Simulation summary

formula; symmetry; method; remark; reciprocal of the direction-averaged inverse hole effective mass [m_0]
La2YC3O9F3; Amm2; r2SCAN; doubtful; 2.500
La2Zr2O5Te2; I4/mmm; MS0; -; 0.506
potassium tantalum bismuth oxide (K3Ta2BiO9); P-3m1; PBEsol; doubtful; 1.388
rubidium lanthanum chloride (Rb3LaCl6); R-3; optPBE-vdW; doubtful; 5.685